Simulation summary

Compound  Space group  System  Functional  Result
Ag11ScRuO16P3  P1  -  r2SCAN  shear modulus 11 GPa; Young's modulus 32 GPa
TaGe2  P6222  (11-21) surface, slab: large  r2SCAN  adsorption energy of F by r2SCAN -2.06 eV